Calculated properties

Formula; Space group; Case; Method; Remark; Result
Al2PAs; R3m, No. 160; (11-20) biaxial strain, ε = +2.25%; GFN1-xTB (tight binding); -; "total energy per atom referenced to zero strain 8.800 meV per atom; average of the two in-plane principal stresses (tension taken as positive) 2.849 GPa"
Zn3S2Se; P3m1; +2% biaxial strain in the (0001) plane; PBEsol; -; "total energy per atom referenced to zero strain 6.570 meV per atom; average of the two in-plane principal stresses (tension taken as positive) 2.800 GPa"
AlGa3O6; Cm, No. 8; (001) in-plane biaxial strain of -1.5%, no out-of-plane cell relaxation; GFN1-xTB (tight binding); -; "total energy per atom referenced to zero strain 4.665 meV per atom; average of the two in-plane principal stresses (tension taken as positive) -4.655 GPa"
Sn3Mg5Na2; I4/mmm, No. 139; (001) biaxial strain, ε = +1.5%; MACE-MPA-0 (machine-learned potential); -; "total energy per atom referenced to zero strain 0.707 meV per atom; average of the two in-plane principal stresses (tension taken as positive) 0.269 GPa"
HgZn4S3Se2; Cm; +2% biaxial strain in the (0001) plane; PBEsol; -; "total energy per atom referenced to zero strain 6.082 meV per atom; average of the two in-plane principal stresses (tension taken as positive) 2.303 GPa"
Ni3Rb2S4; Fmmm, No. 69; -2.25% axial strain along [010] at fixed cross-section; PET-OMat-S+D3(BJ) (machine-learned potential); -; "total energy per atom referenced to zero strain 2.704 meV per atom; stress along the uniaxial loading direction (positive for tension) -1.881 GPa"
WNb2HfN4; Pmm2, No. 25; (001) biaxial strain, ε = +1.5%; PET-MAD-S 1.6 (machine-learned potential); -; "total energy per atom referenced to zero strain 7.906 meV per atom; average of the two in-plane principal stresses (tension taken as positive) 7.695 GPa"
half-Heusler MnIrSb; -; under uniaxial strain of -1.2% in the [001] direction; MACE-MPA-0 (machine-learned potential); -; "total energy per atom referenced to zero strain 0.925 meV per atom; stress along the uniaxial loading direction (positive for tension) -1.308 GPa"
w-boron nitride; -; (10-10) biaxial strain, ε = -1%; GFN1-xTB (tight binding); -; "total energy per atom referenced to zero strain 3.829 meV per atom; average of the two in-plane principal stresses (tension taken as positive) -10.58 GPa"
WP2; Cmc21; +0.5% biaxial strain in the (100) plane; CHGNet 0.3.0 (machine-learned potential); -; "total energy per atom referenced to zero strain 0.194 meV per atom; average of the two in-plane principal stresses (tension taken as positive) 0.349 GPa"
SnSSe; Cm, No. 8; (001) biaxial strain, ε = +2%; PET-OMat-S+D3(BJ) (machine-learned potential); -; "total energy per atom referenced to zero strain 3.998 meV per atom; average of the two in-plane principal stresses (tension taken as positive) 1.208 GPa"
AlScN2; I41/amd, No. 141; (001) biaxial strain, ε = -0.8%; PBEsol; -; "total energy per atom referenced to zero strain 1.942 meV per atom; average of the two in-plane principal stresses (tension taken as positive) -3.497 GPa"
Si7Ge3Sn4; Imm2, No. 44; under uniaxial strain of +0.5% in the [010] direction; GFN1-xTB (tight binding); -; "total energy per atom referenced to zero strain 0.155 meV per atom; stress along the uniaxial loading direction (positive for tension) 0.361 GPa"
NiCoO2; P2/m, No. 10; (100) biaxial strain, ε = +1.6%; PET-OMat-S (machine-learned potential); doubtful; "total energy per atom referenced to zero strain 4.625 meV per atom; average of the two in-plane principal stresses (tension taken as positive) 4.692 GPa"
CrWN; P4/nmm, No. 129; under uniaxial strain of +1% in the [110] direction; PET-OMat-S (machine-learned potential); -; "total energy per atom referenced to zero strain 2.166 meV per atom; stress along the uniaxial loading direction (positive for tension) 6.301 GPa"
ZnSnS2; Pm, No. 6; +2% axial strain along [100] at fixed cross-section; rVV10; -; "total energy per atom referenced to zero strain 0.806 meV per atom; stress along the uniaxial loading direction (positive for tension) 0.477 GPa"
rocksalt scandium monobismuthide; -; under uniaxial strain of -0.5% in the [111] direction; PET-MAD-S 1.6 (machine-learned potential); -; "total energy per atom referenced to zero strain 0.146 meV per atom; stress along the uniaxial loading direction (positive for tension) -0.260 GPa"
Sn8S2Se3Te3; Pmm2, No. 25; (010) biaxial strain, ε = -1%; SevenNet-0 (machine-learned potential); -; "total energy per atom referenced to zero strain 0.770 meV per atom; average of the two in-plane principal stresses (tension taken as positive) -0.403 GPa"
HfZrO4 (hafnium zirconate); P-4m2, No. 115; (110) biaxial strain, ε = -1.6%; PET-OMAD-S (machine-learned potential); -; "total energy per atom referenced to zero strain 7.362 meV per atom; average of the two in-plane principal stresses (tension taken as positive) -7.039 GPa"
InGaSeTe; R3m; -2% biaxial strain in the (0001) plane; PBE+D3(BJ); -; "total energy per atom referenced to zero strain 5.655 meV per atom; average of the two in-plane principal stresses (tension taken as positive) -1.532 GPa"
GeCSi6; Pm; -1.5% biaxial strain in the (001) plane; SevenNet-l3i5 (machine-learned potential); -; "total energy per atom referenced to zero strain 3.243 meV per atom; average of the two in-plane principal stresses (tension taken as positive) -1.910 GPa"
MgNaAs; P4/nmm, No. 129; (001) in-plane biaxial strain of -2.25%, no out-of-plane cell relaxation; PBEsol; -; "total energy per atom referenced to zero strain 6.517 meV per atom; average of the two in-plane principal stresses (tension taken as positive) -2.131 GPa"
AlScLa2O6; R-3, No. 148; (0001) biaxial strain, ε = -1.6%; SevenNet-0 (machine-learned potential); -; "total energy per atom referenced to zero strain 6.513 meV per atom; average of the two in-plane principal stresses (tension taken as positive) -5.317 GPa"
GeSi3C4; P3m1; -1% biaxial strain in the (0001) plane; PET-OMat-S (machine-learned potential); -; "total energy per atom referenced to zero strain 3.723 meV per atom; average of the two in-plane principal stresses (tension taken as positive) -5.590 GPa"